Computed values

## ordered W₀.₅Mo₀.₅S₁.₅Se₀.₅ (space group Cm, no. 8), (100)-plane biaxial strain: +1.5%
r2SCAN+D3(BJ) results
volume: 19.0 Å³ per atom

## VCo₂NiSi₂ (space group Pmc2₁, no. 26), (001)-plane biaxial strain: +2.4%
DFT (LDA) results
net moment: 0.33 μB per atom